Simulation summary

| Compound | Symmetry | Case | Theory | Result | experiment |
|---|---|---|---|---|---|
| Ag4SiGeSe6 | Cm | - | PBE0 | computed E_gap 0.94 eV | - |
| Cd2Zn2SSe3 | R3m | - | Stillinger-Weber (force field) | frequency of the lowest Γ-point optical mode (negative values denote imaginary frequencies) 53.00 cm-1 | - |
| zinc-blende CdS | F-43m | - | PBEsol | direction-averaged lattice contribution to the thermal conductivity at 300 K 15.71 W m⁻¹ K⁻¹; Tr(κ_L)/3 at 300 K with zero isotopic mass variance 16.61 W m⁻¹ K⁻¹ | CdS (P63mc): thermal conductivity = 0.2 W/(cm K) (300 K) |
| L12-ordered Ni3Co | - | - | LDA (VWN) | net magnetization 0.89 Bohr magnetons per atom | Co0.25Ni0.75 (alloy, fcc, Fm-3m): saturation moment per atom = 0.876 μB (298 K) |
| Rb2TaF4 | I4/mmm | on the lattice of Rb2VF4 | HISS | near-Fermi-level density of states (DOS, window half-width ≈ 0.4 eV) 0.239 states/eV per atom | - |
| Fe3GaAl2 | P4/mmm | - | PBEsol+DMFT | largest long-lived d-shell local moment in the paramagnetic state 0.649 μB; largest instantaneous d-shell magnetic moment 1.769 μB; quasiparticle mass enhancement factor m*/m_b 1.777 | - |
| VCl2 | C2/m | +4.5% shear strain between [010] and [001] | PBEsol+SOC | maximum site-projected spin moment 2.499 μB; maximum magnitude of the site-projected orbital moment 0.030 μB | - |
| cobalt monoboride | Pnma | -3% biaxial strain in the (010) plane | HSE06 | near-Fermi-level density of states (DOS, window half-width ≈ 0.2 eV) 0.036 states/eV per atom; ΔE vs. the undeformed cell 25.56 meV/atom; average in-plane stress (σ_xx + σ_yy)/2 (tensile > 0) -19.19 GPa | - |